Calculated properties

adsorbate-free TiN(100), reaction AlMe2(OiPr) → AlMe(OiPr)* + Me* (dissociative adsorption), 1.16 nm² surface cell
functional: r2SCAN+rVV10
remark: not checked against measurements; its electronic state is in doubt
reaction energy from separated reactants to product: -0.90 eV

reaction of S(O)2(OH)(OOH) with GeH3(GeH3) in water to give H2SO4 and GeH2(OH)(GeH3), undissociated species, c = 1 mol/L, pure H2O as implicit solvent only
functional: DLPNO-CCSD(T)/CBS//B3LYP-D4 plus ωB97M-V/SMD solvation
remark: checked against only a few measurements
Gibbs free energy change for the reaction at 25 °C: -382.8 kJ mol⁻¹

gaseous Ni(CO)4, name: tetracarbonylnickel
functional: PBE0-D3(BJ)//ωB97X-D3(BJ)
remark: the ion is at best metastable
AEA: 0.28 eV

4-atom Nb cluster on the bare RuAl(110) surface, most favorable adsorption geometry found, cluster unreacted with the surface
functional: r2SCAN+rVV10
remark: this method missed its lab check; the program warned about an electronic state; the slab's magnetism may be an artefact
energy per atom to break the cluster up completely into isolated adatoms on the surface: -0.03 eV
reaction energy for cluster(N) → cluster(N−1) + isolated adatom, all adsorbed: 0.19 eV
E/atom above the bulk metal: 0.46 eV
E_bind per atom, free-atom reference (positive = stable): 6.30 eV
energy required to break up into separate 2- and 2-atom clusters on the surface: 0.77 eV

the reaction N2O* → NO* + N* on Ru(0001) precovered with 2.9 tmm per nm², 1.02 nm² cell, tmm: trimethylenemethane
functional: RPBE//rev-vdW-DF2
remark: not checked against measurements
ΔE of reaction with adsorbates at infinite separation: -2.06 eV

S impurity at the bcc W Σ9 (114)[1-10] symmetric tilt GB, interstitial occupancy, solute areal density of 1.17×10¹⁴ cm⁻²
functional: r2SCAN + Landauer transport
remark: this method missed its lab check on pure metals' clean boundaries; may not be converged
solute-induced increase in specific grain boundary resistance: 0.11 fΩ m²
area-normalized resistance: 1.44 fΩ m²
electron reflection coefficient R (mean): 55.6 %
G/A (Landauer): 0.3864 ×10¹⁵ S/m²

amorphous In-Ga-O with In:Ga = 2:1, In atom (bonded to 5 O; 3.97 Å from the defect) at an O vacancy (charge +2; the missing O was bonded to 3 In and 1 Ga; nearest metals In at 2.4 Å, Ga at 2.5 Å, In at 2.5 Å, In at 2.6 Å and Ga at 3.3 Å)
functional: r2SCAN
remark: such values missed their lab check, which had only other elements; a learned potential made the glass; includes a lasting rearrangement of the glass
C_Q(¹¹⁵In): -279 MHz
asymmetry parameter η of the electric field gradient tensor: 0.41

Al/V co-doped tetragonal ZrO2 (P42/nmc) with 3.12% Al and 3.12% V on the cation sites, 0 GPa, Zr30AlVO64 quasirandom supercell, single configuration
functional: r2SCAN+rVV10
density (ρ): 5.955 g/cm^3
effective polar phonon frequency: 221 cm^-1

SiOₓ glass (x = 1.75, simulated as Si40O70), reaction Si-Si + HBr → Si-Br + H-Si of one molecule with one Si-Si bond, at one 2.37 Å Si–Si bond selected for a low-lying TS, attacked centre linked to 3 O and 1 Si, leaving centre to 3 O and 1 Si with its back bonds at 107°, 110° and 112° to that bond
functional: r2SCAN+rVV10
remark: barely checked against measurements; the glass is a bond-switching model; other bonds change too; probably about 0.2 eV too low, to judge by coupled cluster on molecules
barrier height ΔE‡ relative to the infinitely separated molecule and glass: 0.90 eV
activation energy relative to the molecule's lowest-energy state next to the bond: 1.08 eV

amorphous Ga-Zn-O with Ga:Zn = 1:1, O atom (neighbours Ga at 1.89 Å (which has 4 O), Ga at 1.89 Å (4 O), Zn at 2.09 Å (5 O), Zn at 2.16 Å (4 O)), defect-free, melt-quenched sample 5
functional: r2SCAN
remark: not checked against measurements; a learned potential made the glass
O 1s binding energy shift in the initial-state approximation, relative to the O mean in the pristine film: 0.54 eV

[SiF3(BH3)]⁻ + CH3C(O)OOH → [SiF3(OBH3)]⁻ + CH3COOH (in water), undissociated species, c = 1 mol/L, pure H2O as implicit solvent only
functional: r2SCAN-D4/SMD//B3LYP-D4
remark: checked against only a few measurements
Gibbs free energy change for the reaction at 25 °C: -437.5 kJ mol⁻¹

InGaZnO4 (P2/m), N on O's site next to N on O's site, Ga and Zn ordered in rows, charge +2, spin 1, on the O site with 2 Ga and 2 Zn at a mean 1.99 Å and the O site with 3 In and 1 Zn at a mean 2.12 Å, about C1 symmetry, nucleus: O with 2 Ga at 1.85 to 2.13 Å and 2 Zn at 2.03 to 2.04 Å, 4.04 Å from the atom with the most spin
functional: r2SCAN on HSE06 geometries
remark: the ground state is unsure; in a test radical the isotropic part was over 25% off the all-electron value
¹⁷O isotropic hyperfine coupling constant: -4.25 MHz
anisotropic ¹⁷O hyperfine coupling constant b (A∥ = a + 2b): -0.99 MHz

hafnium zirconate (Pc), aluminum–tungsten complex (Al_Zr–W_Hf), polar orthorhombic phase, Hf and Zr in alternate (001) planes, charge -3, spin 1, about C1 symmetry, nucleus: O with 1 Hf at 2.10 Å, 1 W at 2.11 Å and 2 Zr at 2.14 to 2.20 Å, 2.11 Å from the atom with the most spin
functional: r2SCAN on HSE06 geometries
quadrupolar coupling constant χ of oxygen-17: -1.50 MHz
Voronoi atomic spin population ρ: 0.064 electrons

ZnTe (F-43m), N on Te's site next to a vacancy of Te, charge +1, Cs symmetry, local vibrational mode: the highest of 6 found about its light atoms, mainly a stretch of Zn-N
functional: PBEsol at r2SCAN's lattice
remark: the structure may be metastable in r2SCAN; further local modes may be missing
ω_harm (64-site cell, 1 k-point): 557 cm^-1

N vacancy near the interface of SiO2 on Si3N4 (model 2), layer: amorphous Si3N4, distance from interface 2: 1.2 Å, bonded atoms: 3 Si
functional: HSE06
remark: one site in one model; a metastable level; the defect moves or rebonds away from this site; this method missed its lab check; includes rebonding
charge transition level above the a-Si3N4 VBM for 0 → +1, at the fixed geometry of the initial charge state: 0.66 eV
Franck-Condon relaxation energy in charge state +1 after the vertical transition from 0: 2.26 eV
mass-weighted atomic displacement on charge capture or emission, ΔQ (+1/0): 12.8 amu^½ Å

pyridine adsorbed on bare amorphous Al2O3, intact molecule, surface coverage 0.90 nm^-2
functional: HSE06-D3//r2SCAN+rVV10
remark: not checked against measurements; one small patch, and a learned potential made the glass; a bond of the surface opens
adsorption energy E_ads (negative = exothermic): -1.87 eV

bare monoclinic HfO2(-111), O atom (bonded to Mo) of intact adsorbed MoOCl4, coverage 0.76 per nm²
functional: r2SCAN on r2SCAN+rVV10 geometries
remark: less sure, as electrons probably drifted into a level that the hole pulls down
O Bader charge (core-hole state, incl. hole charge): -0.50 e
extra electrons in the adsorbate's Bader volumes with the core hole relative to the ground state (overestimate of charge transfer): 0.31

zinc monoxide, aluminum–copper complex (Al_Zn–Cu_Zn), charge +1, Cs symmetry, local vibrational mode: the 3rd highest of 7, mainly a stretch of O-Al
functional: r2SCAN
remark: its lab check passed, but had no case like this
change in harmonic vibrational frequency on ¹⁸O labelling of one ¹⁶O lying 1.80 Å from the Al of the defect: -8.4 cm^-1

elemental silicon, rhenium interstitial, charge 0, spin 1/2, about D2 symmetry, nucleus: Si with 4 Si at 2.35 to 2.36 Å, 4.5 Å from the atom with the most spin, mean of 4 alike, the lower in axial coupling's size of 2 such
functional: PBEsol on HSE06 geometries
remark: not a gapped ground state in this method
Voronoi atomic spin population ρ: 0.007 electrons

gaseous SbCl4, name: antimony tetrachloride
functional: binary-encounter-Bethe (BEB) theory on Hartree-Fock orbitals with an ωB97M-V threshold
remark: this method missed its lab check
peak value of the total electron ionisation cross-section Q_ion: 15.5 Å²

adsorbate-free Pt(111) surface, ordered monolayer of the carboxylic acid C3H6O2 (R-COOH → RCOO* + ½ H2, R = ethyl), surface density 3.75 molecules per nm², 1 in each cell
functional: rev-vdW-DF2
mean number of adsorbate–substrate bonds: 2 per molecule
mean molecule–substrate oxygen–platinum bond distance: 2.12 Å

near-interface V_O–H complex for SiO2 on Si0.75Ge0.25(001) pseudomorphically strained to Si, at a depth of 0.4 Å in amorphous SiO2 from interface 1
functional: HSE06
remark: one site in one model; not checked against measurements
E_bind(H) referenced to H interstitial 5.4 Å deep in a-SiO2, EF = EV of Si0.75Ge0.25, positive for binding: 0.96 eV

gaseous TiCl4(AsH3)⁻, doublet, in loosely held pieces, anion of: (arsine)tetrachlorotitanium
functional: ωB97X-D3(BJ)
Hirshfeld atomic charge of Ti: 0.26 e
min. signed Hirshfeld charge on one Cl atom: -0.30 e
maximum Hirshfeld atomic charge q_max(Cl): -0.28 e
Hirshfeld Nα − Nβ for the Ti atom: 0.89
Hirshfeld ρs per Cl atom: 0.03

polar orthorhombic (Pca21) Hf0.5Zr0.5O2 with Sc on 3.12% of the cation sites and P on 3.12% of the cation sites, 0 GPa, Hf15Zr15ScPO64 quasirandom supercell, single configuration
functional: r2SCAN+rVV10
mean polar shift of the anions from ideal fluorite positions: 0.256 Å